DFT results

We ran HSE06 on C_{N} in 2H-AlN (charge +2, spin 1/2, about Cs symmetry, nucleus: Al with 3 N at 1.84 to 1.89 Å and 1 C at 2.30 Å, 2.3 Å from the atom with the most spin, mean of 2 alike) (remark: this charge is never the stable one; the ground state is unsure) and found that its quadrupole coupling constant C_Q(²⁷Al) is 16.8 MHz, its EFG asymmetry parameter η is 0.34, its atomic spin population (Voronoi partitioning) is 0.052 electrons, its PAW-sphere s spin population of the atom is 0.003 electrons, its atomic p spin population ρ_p (PAW sphere) is 0.017 electrons and its d-orbital spin population in the atom's PAW sphere is 0.007 electrons. When the (H_{i} + O_{i}) complex in alpha-Al2O3 [R-3c] (charge 0, spin 1/2, about C1 symmetry, nucleus: Al with 6 O at 1.80 to 2.24 Å, 1.8 Å from the atom with the most spin) is calculated with PBEsol on HSE06 geometries (remark: this charge is never the stable one), the quadrupole coupling constant C_Q(²⁷Al) is 7.79 MHz and the atomic spin population (Voronoi partitioning) is -0.003 electrons.